H-transfer step from adsorbed CH₃CH₂CH₂ to the Ir(100) surface, CH₃CH₂CH₂* → CH₃CHCH₂* + H* by rev-vdW-DF2 (remark: not checked against measurements) => reaction energy at infinite separation of the adsorbed species -0.66 eV
Si–H oxidation in Si(SiH₃)₂(OH)–H (Si model cluster) by ClO⁻(aq), 3 extra explicit H2O, [etchant] = 1 M, multistep oxidation pathway by ωB97M-V/C-PCM//B3LYP-D4 (remark: this method missed its lab check; only the oxidant's O transfer was searched, and its Cl transfer may be much faster) => overall free-energy barrier ΔG‡ (25 °C, largest climb from the reactants or any earlier minimum) 65.9 kJ/mol, log10(k_Eyring/s⁻¹) per bond at 25 °C with 1 mol/L etchant 1.2
Ga₂O₃ in the amorphous phase, O atom (bonded to 3 Ga; 3.78 Å from the defect) at interstitial H (charge +1; as a hydroxyl; nearest metals Ga at 2.5 Å, Ga at 2.5 Å, Ga at 2.8 Å, Ga at 2.9 Å and Ga at 3.2 Å) by HSE06 on r2SCAN geometries (remark: such values missed their lab check; a learned potential made the glass; includes a lasting rearrangement of the glass) => NQCC C_Q for ¹⁷O 6.26 MHz
vacancy-compensated Ca-doped Pca2₁ Hf₀.₂₅Zr₀.₇₅O₂, Ca on 3.12% of cation sites and vacancies on 1.56% of O sites, stress-free, single Zr₂₄Hf₇CaO₆₃ special quasirandom structure, collective polarization reversal through the nonpolar tetragonal intermediate by DFT-PBEsol (remark: not checked against measurements) => switching barrier E_b 36.9 meV per formula unit, ΔE between final and initial polarization states, E_final − E_initial, with dopants kept on their original sites 14.5 meV per formula unit, half the switched polarization along c 49.4 μC/cm²
β-Si₃N₄(0001) (OH: 6.0 nm⁻², NH: 6.0 nm⁻²), band of the N-H stretch of hydrogen-bonded NH bonded to two Si (one mode per cell) at the reacting site before the step O-H* + SiMe3(NMe2) → O-SiMe3* + HNMe2, 1.5 nm² supercell by DFT-PBEsol (remark: such values missed their lab check in r2SCAN+rVV10) => harmonic frequency 3222 cm-1
Ge(111), with one H on each top Ge atom, etch step (*Ge)2Ge(OH)2 + H2O(g) + H2O(g) → (*Ge)Ge(OH)3 + *GeH + H2O(g) (H2O breaking the Ge-Ge back bond, with a second H2O as the proton's relay; once the site has reacted with 1 H2O), 1.25 nm² cell by r2SCAN+rVV10 (remark: not checked against measurements) => total adsorption energy of the two co-adsorbed reactants (negative for exothermic adsorption) -1.02 eV, overall reaction energy (isolated reactants to isolated products) 0.28 eV, overall reaction energy at the best site identified (reactants and products both separated) 0.20 eV, reaction energy from separated reactants to adsorbed products -0.19 eV, desorption energy of the gas-phase product 0.47 eV
titanium monosilicide in Pnma, Bi diffusion via vacancies, Si-site substitution plus Si vacancy, b < c < a cell convention by RPBE on r2SCAN geometries (remark: the same calculation in r2SCAN missed its lab check; an upper bound) => activation energy of diffusion at a fixed vacancy concentration 2.21 eV
monolayer of WSe2, one impact of a neutral 35 eV Ar atom, incident along the normal, aimed at a point 0.1 Å from the middle of the widest gap between the top atoms, on a line that passes 1.81 Å from Se at the top and 1.94 Å from Se at the top, slab at 0 K by r2SCAN molecular dynamics (remark: not checked against measurements; one trajectory, not a mean) => kinetic energy of the transmitted Ar 10.46 eV, share of its energy that the transmitted Ar keeps 29.9 %, exit angle of the transmitted Ar (from the normal) 0 degrees, scattering angle of the transmitted Ar (from its incident direction) 0 degrees